Computed values

Task: estimate the HSE06 at r²SCAN's lattice result for a B–Ni defect pair (B$_{Si}$–Ni$_{i}$) in c-Si (charge -1, C3v symmetry, local vibrational mode: the only one found about its light atoms) (remark: further local modes may be missing).
Answer: harmonic wavenumber for a supercell of 64 lattice sites with single-k-point sampling 746 cm⁻¹

Q: What does rev-vdW-DF2 give for the band of the O-H stretch of weakly hydrogen-bonded OH bonded to Si (the lower in wavenumber of 2 such; one mode per cell) at the reacting site before the step Hf-O-H* + HfCl4 → Hf-O-HfCl3* + HCl (earlier: HfCl4 binds at O-H and loses Cl as HCl, then H2O replaces the grafted group's Cl with OH, releasing HCl (three times)) on hydroxylated α-cristobalite SiO$_{2}$(101) (single silanols, 4.9 OH/nm²) (computational cell 1.6 nm² in area) (remark: such values missed their lab check in r2SCAN+rVV10)?
A: The ω$_{harm}$ is 3530 cm⁻¹.